Calculated properties

| formula | symmetry | system | functional | remark | energy of formation [eV] |
|---|---|---|---|---|---|
| Zr4AuGa intermetallic | P4/mcc | neutral zirconium on the gold site (Zr_Au), 24-atom cell, from the pure elements | r²SCAN | - | 1.61 |
| KInTe2 | I4/mcm | neutral Te interstitial, 32-atom cell, from the pure elements | r2SCAN+rVV10 | - | 1.69 |
| C2NOZr4 | R-3m | neutral missing oxygen atom (V_O), 32-atom cell, from the pure elements | r2SCAN+D3(BJ) | - | 5.22 |
| CsK2RhO2 | I4/mmm | neutral K vacancy, 30-atom cell, from the pure elements | r²SCAN | - | 2.02 |
| PdAu3Al | C2/m | neutral Pd-on-Au antisite (next to 1 Al, 7 Au and 4 Pd), 30-atom cell, from the pure elements | PET-OMAD-S (machine-learned potential) | - | -0.25 |
| FrAg3S2 (francium silver sulfide) | P-3m1 | neutral missing sulfur atom (V_S), 36-atom cell, from the pure elements | GGA-PBEsol | - | 2.20 |
| Bi2Sb2S3Te3 | - | neutral Bi vacancy in a sheet, 20-atom cell, from the pure elements | r²SCAN | doubtful | 2.19 |
| Cs2Cd2SPo2 | C2/m | neutral Cd-on-Po antisite, 28-atom cell, from the pure elements | GGA-PBEsol | - | 2.31 |